Simulation summary

ferroelectric LiNbO3 (R3c), Se on O's site / DFT-r2SCAN / nearest-neighbour Se–O distance, charge state +4 1.79 Å / off-centre displacement of the Se atom at charge +4 1.63 Å / nearest-neighbour Se–O distance, charge state +2 1.85 Å / off-centre displacement of the Se atom at charge +2 0.66 Å / nearest-neighbour Se–Li distance, charge state 0 2.27 Å / off-centre displacement of the Se atom at charge 0 0.38 Å